boron monoselenide in R-3m, rhombohedral (at 1 GPa) was studied in HSE06+D3(BJ), where its atomic volume equals 15.1 Å^3/atom.

WAlO₄ in C2/m, monoclinic (+3% shear strain between [100] and [010]) was studied in GGA-PBEsol, where its E(ε) − E(0) equals 4.047 meV atom⁻¹ and its σ_shear equals 4.359 GPa.